First-principles data

A surface Ru atom (bonded to 9 Ru, and to N of the adsorbate; level with the adsorbate-free surface's top heavy atom) beside intact adsorbed aniline on bare Ru(0001) (coverage 0.99 per nm²) was studied in r2SCAN on r2SCAN+rVV10 geometries, where its Bader effective charge of ruthenium in the ground state equals 0.09 e and its Q_Bader of Ru (final state, incl. core-hole charge) equals -0.19 e.
A surface Ru atom (bonded to 6 Al and 4 Ru, and to C of the adsorbate; 0.1 Å above the adsorbate-free surface's top heavy atom; Ru-Al 2.54 to 2.64 Å, Ru-Ru 2.92 to 3.11 Å, Ru-adsorbate C 2.29 Å) beside reacted W(CO)6 (split into C4O4W (on Al and Ru) and 2 × CO (on Ru)) on clean RuAl(110) (coverage 1.00 per nm²) was studied in r2SCAN on r2SCAN+rVV10 geometries (remark: other products may be lower), where its Bader effective charge of ruthenium in the ground state equals -1.60 e and its Q_Bader of Ru (final state, incl. core-hole charge) equals -1.45 e.